{"formula": "AlCp adsorbed on Al/Rh-terminated RhAl(110)", "xc": "rev-vdW-DF2", "shortest bond from adsorbate Al to surface Rh [Å]": 2.47, "shortest bond from adsorbate Al to surface Al [Å]": 2.92, "Al-C bond length within the adsorbate [Å]": 2.25, "longest C-C bond length within the adsorbate [Å]": 1.43}